Simulation summary

1. RhAl [Pm-3m], neutral Rh vacancy: PBEsol on r2SCAN geometries (remark: not checked against measurements) formation energy (against bulk Rh) 1.94 eV
2. 4H-SiC(0001), with one OH on each top Si atom, ordered monolayer of the silanetriol C6H8O3Si (O-H* + R-Si(OH)3 → O-Si(OH)2R* + H2O, R = phenyl): r2SCAN+rVV10 on rev-vdW-DF2 geometries (remark: this kind of calculation missed its lab check; on the hexagonally stacked one of this polytype's two terraces; the silanes aren't cross-linked) packing density with the lowest energy per molecule (out of 3.49, 4.07 and 4.88) 3.49 molecules/nm²